First-principles data

Crystal, Theory, Remark, Thermochemical threshold energy at 0 K [eV]
the gas-phase ion-pair formation e⁻ + SnCl4(PMe3) → SnCl4⁻ + PMe3⁺ + e⁻, ωB97M-V//ωB97X-D3(BJ), not checked against measurements, 6.22
gas-phase dissociative electron attachment e⁻ + AsH2(NHtBu) → AsH(NHtBu) + H⁻, PBE0-D3(BJ)//ωB97X-D3(BJ), not checked against measurements, 2.15
reaction MnH(CO)4(g) + e⁻ → MnH(CO)3(g) + CO⁺(g) + 2e⁻, B2GP-PLYP-D3(BJ)//ωB97X-D3(BJ), not checked against measurements; the double hybrid and the other functionals disagree; a ground state's spin is unsure; spin-contaminated, 16.56
dissociative electron attachment to gas-phase NHCl yielding Cl⁻ and NH, B2GP-PLYP-D3(BJ)//ωB97X-D3(BJ), not checked against measurements, -0.99